NaBC [P63/mmc] | r2SCAN | lattice constant a 2.807 Å | lattice constant c 8.313 Å | density 2.682 g/cm³ | mean distance to the nearest neighbour 1.959 Å | shortest distance from C to its first shell of neighbours 1.621 Å | longest distance from C to its first shell of neighbours 1.621 Å
CrS2 [Pa-3] | r2SCAN | lattice constant a 5.770 Å | density 4.016 g/cm³ | mean distance to the nearest neighbour 2.386 Å